We ran r²SCAN on WTiC2 (R-3m) and found that its net moment is 0.0 μB per atom.
When VCd20Li3Se24 (R3) is calculated with r2SCAN+rVV10, the net moment is 0.0 μB per atom.
We ran r²SCAN on TlLiNaRbF6 (C2/c) and found that its net moment is 0.0 μB per atom.
We ran r²SCAN on Pt4Hf (I4/m) and found that its net moment is 0.0 μB per atom.
We ran r2SCAN+rVV10 on In2CuNaS4 (I-42m) and found that its net moment is 0.0 μB per atom.
When Ta3ZnAg3BaO12 (R-3) is calculated with r²SCAN, the net moment is 0.1 μB per atom.
When Ag2HgGeTe4 (Pmn21) is calculated with r2SCAN+rVV10, the net moment is 0.0 μB per atom.
When Mg2Si3O8 (C2/m) is calculated with r²SCAN, the net moment is 0.0 μB per atom.
When Pt7Ti9N2 (Pm-3m) is calculated with GGA-PBEsol (remark: the magnetic order is undecided), the net moment is 0.1 μB per atom.
We ran LAK on tetragonal TlInSe2 (I4/mcm) and found that its net moment is 0.0 μB per atom.
We ran r²SCAN on Be3Ir5Si2 (R-3m) and found that its net moment is 0.0 μB per atom.
We ran r²SCAN on La4Cu2O8SSe2 (Ccce) and found that its net moment is 0.0 μB per atom.
We ran HSEsol on CaSrSiB2O7 (Cmm2) and found that its net moment is 0.0 μB per atom.
We ran HSE on Ti2Sr3BaGe2O12 (Pn-3m) and found that its net moment is 0.0 μB per atom.
When SnCs2Te4 (Pnma) is calculated with GGA-PBEsol, the net moment is 0.0 μB per atom.
When LiPd4GeSi (P4/mmm) is calculated with r2SCAN+rVV10, the net moment is 0.0 μB per atom.